At the PBE0 level, perovskite GdGaO3 shows an energy of formation of -2.79 eV per atom.
At the r²SCAN level, Cd3Te2S (space group No. 9) shows an energy of formation of -0.63 eV per atom.
At the r²SCAN level, the titanium tungsten nitride TiW3N4 (space group No. 221) shows an energy of formation of -0.31 eV per atom.
According to r²SCAN, the hafnium titanium nitride Hf2TiN3 (space group No. 139) has an energy of formation of -1.90 eV per atom.
At the r²SCAN level, intermetallic NaNi4Cd8 (space group No. 139) shows an energy of formation of -0.02 eV per atom.
At the r²SCAN level, CdGeN2 (space group No. 33) shows an energy of formation of -0.11 eV per atom.
At the r²SCAN level, MgZrO3 (space group R3c) shows an energy of formation of -3.39 eV per atom.
At the r²SCAN level, perovskite SrHfS3 (space group No. 62) shows an energy of formation of -2.09 eV per atom.
According to r2SCAN+rVV10, ZnH8C6O4 (space group No. 2) has an energy of formation of -0.61 eV per atom.
At the r²SCAN level, Hf5Sn4 (space group P63/mcm) shows an energy of formation of -0.44 eV per atom.
According to r²SCAN, YCu2Si2 (space group I4/mmm) has an energy of formation of -0.63 eV per atom.
At the r²SCAN level, intermetallic Mn2FeAl3 (space group No. 123) shows an energy of formation of -0.28 eV per atom.
According to r²SCAN, YIn(BO3)2 (space group No. 148) has an energy of formation of -2.82 eV per atom.
According to r²SCAN, the zinc beryllium selenide Zn3BeSe4 (space group No. 215) has an energy of formation of -0.86 eV per atom.
According to r²SCAN, the magnesium nickel silicide MgNiSi2 (space group No. 11) has an energy of formation of -0.30 eV per atom.
At the r²SCAN level, the magnesium zinc sulfide MgZnS2 (space group No. 115) shows an energy of formation of -1.30 eV per atom.